First-principles data

## La2Ni3MnSi4 [P-4m2]
MS-B86bl results
DOS near EF (about ±0.2 eV): 0.536 states/eV per atom
spin polarisation near the Fermi level: 14.81 %
largest on-site spin moment: 3.317 Bohr magnetons

## NbO5V [#129]
r²SCAN results
volume per atom: 13 Å^3/atom

## CoNiPt2 [#187]
r²SCAN results
Debye temperature derived from elastic moduli: 324.4 K

## Al2B4As3PSb2 [Cm], +3% uniaxial strain along [010], other dimensions held
r²SCAN results
electron band mass: 0.15 m₀

## ordered VS0.5Se1.5 [#25], cell parameters taken from Mo2SSe3
HSE06+D3(BJ) results
remark: doubtful
computed band-gap energy: 0.4 eV

## MgScNO [Pbcm], at 1.5 GPa
HSE results
computed band-gap energy: 2.7 eV

## CoHf4Zr [#123], +2.4% [001] uniaxial strain, lateral dimensions fixed
LDA results
computed band-gap energy: 0.0 eV

## ordered Cd0.5Zn0.5S [#156], +1% (0001) biaxial strain
GGA-PBEsol results
unit cell dimension a: 3.977 Å
c lattice constant: 19.46 Å
density: 4.522 g/cm³
mean distance to the closest neighbouring atom: 2.391 Å
smallest first-neighbour distance of sulfur: 2.319 Å
maximum first-shell bond length around sulfur: 2.519 Å